Formula	Space group	System	Method	Remark	Electron effective mass [mₑ]
LuYAl2O6	P4/mmm	at 3 GPa	PBEsol	-	0.44
SnPb4SeTe4	R3m	-	LAK	doubtful	0.19